First-principles data

Compound & Space group & Case & Theory & Remark & Result \\
\hline
bunsenite (NiO) & - & - & r2SCAN & not the ground state; doubtful & degree of spin polarisation around E$_{F}$ 42.11 % \\
Ti2Co3Ni & R-3m & Hf substituting for Ti, 1 in 8 & HSE12 & - & degree of spin polarisation around E$_{F}$ -12.68 %; total spin magnetic moment of the cell 9.741 μB; largest local magnetic moment (spin contribution) 2.000 μB \\
ZnPdRhFe & F-43m & (110) facet, 8.4 Å thin film & HISS & doubtful & degree of spin polarisation around E$_{F}$ -23.81 % \\
FeMnBr$_{4}$ & R-3m & Se atom occupying a Br lattice site (next to 3 Mn), site fraction 1/16 & r2SCAN & - & degree of spin polarisation around E$_{F}$ -29.59 %; total spin magnetic moment of the cell 35.29 μB; largest local magnetic moment (spin contribution) 4.586 μB \\
Co$_{4}$Fe$_{5}$Ge & C2/m & - & r2SCAN & - & degree of spin polarisation around E$_{F}$ 6.02 %; largest local magnetic moment (spin contribution) 3.057 μB \\
PdMnTe$_{4}$ & - & (010) slab, film thickness ca. 8 Å, Miller–Bravais indices {11-20} in the hexagonal parent, Cd substitution at the outermost Mn positions & HSE06 & doubtful & degree of spin polarisation around E$_{F}$ 26.82 % \\
Ni$_{2}$PdSc & P4/mmm & Ag atom occupying a Pd lattice site, site fraction 1/8 & PBEsol & doubtful: the average over energy may be far from the value at the Fermi level itself, and can even change the other way & degree of spin polarisation around E$_{F}$ -18.65 % \\
Co$_{5}$Hf & F-43m & neutral vacancy on the Co sublattice (16-fold site), supercell of 24 atoms & HISS & doubtful: the run may have ended in a false, metastable or unconverged electronic or spin state & degree of spin polarisation around E$_{F}$ 6.56 %; total spin magnetic moment of the cell 29.05 μB; largest local magnetic moment (spin contribution) 1.959 μB \\
orthorhombic TiLaO$_{3}$ & Pnma & Ru atom occupying a Ti lattice site, site fraction 1/8 & r2SCAN & - & degree of spin polarisation around E$_{F}$ 79.97 % \\
MgMnRhPt & - & (110) film, about 9 Å thick, with Li for the outermost Mg & PBEsol & - & degree of spin polarisation around E$_{F}$ 36.76 %; largest local magnetic moment (spin contribution) 3.853 μB \\
CoIr$_{2}$Mo & I4/mmm & (100) facet, 3.8 Å thin film & r2SCAN & doubtful & degree of spin polarisation around E$_{F}$ 18.76 % \\
Mn3Fe4 & R3m & - & r²SCAN+rVV10 & not the ground state & degree of spin polarisation around E$_{F}$ -51.11 %; largest local magnetic moment (spin contribution) 3.540 μB \\
Ru$_{5}$CrSi$_{4}$ & P4/mmm & - & OFR2 & not the ground state; doubtful & degree of spin polarisation around E$_{F}$ 50.37 % \\
VPd5Au2 & I4/mmm & neutral H interstitial, 32-atom cell & r²SCAN+D3(BJ) & - & degree of spin polarisation around E$_{F}$ 39.12 %; total spin magnetic moment of the cell 6.813 μB; largest local magnetic moment (spin contribution) 1.750 μB \\
Pd$_{5}$Pt$_{3}$ & R-3m & Ni atom occupying a Pd lattice site (site 3 of 3), site fraction 1/20 & HSE06 & - & degree of spin polarisation around E$_{F}$ -61.41 %; total spin magnetic moment of the cell 16.79 μB; largest local magnetic moment (spin contribution) 1.509 μB \\
L12 MnPd3 & Pm-3m & (111) surface, 11.1 Å film & HISS & - & degree of spin polarisation around E$_{F}$ -4.85 %; largest local magnetic moment (spin contribution) 4.604 μB \\
NiCo$_{3}$Mn$_{4}$ & I4/mmm & (100) facet, 6.0 Å thin film & PBEsol & doubtful & degree of spin polarisation around E$_{F}$ 22.78 % \\
Sc3Ir2Co & P-3m1 & Zr substituting for Sc (next to 1 Co and 7 Ir), 16.7% Zr & WC & doubtful: the average over energy may be far from the value at the Fermi level itself, and can even change the other way & degree of spin polarisation around E$_{F}$ 17.07 % \\
CrFeCo4 & P-1 & - & r2SCAN & doubtful & degree of spin polarisation around E$_{F}$ -54.58 %; largest local magnetic moment (spin contribution) 2.975 μB \\
Cu$_{2}$Ce$_{2}$Mg & P4/mbm & Ca atom occupying a Mg lattice site, site fraction 1/6 & MGGAC & - & degree of spin polarisation around E$_{F}$ 24.59 % \\
Sn$_{6}$Fe$_{4}$Mg & I-42m & (001) facet, 9.5 Å thin film & optB88-vdW & doubtful & degree of spin polarisation around E$_{F}$ -38.63 % \\
Mn$_{2}$TaSi & Fm-3m & Ga atom occupying a Si lattice site, site fraction 1/8 & HSE12 & - & degree of spin polarisation around E$_{F}$ -99.99 %; total spin magnetic moment of the cell 9 μB \\
Ta3MoVSe10 & R3m & neutral Se vacancy (site 2 of 10), 45-atom cell & r²SCAN+rVV10 & doubtful & degree of spin polarisation around E$_{F}$ -3.71 %; total spin magnetic moment of the cell 11.79 μB \\
Heusler Co$_{2}$FeGe & Fm-3m & Pt atom occupying a Co lattice site, site fraction 1/16 & PBEsol & doubtful & degree of spin polarisation around E$_{F}$ -66.62 % \\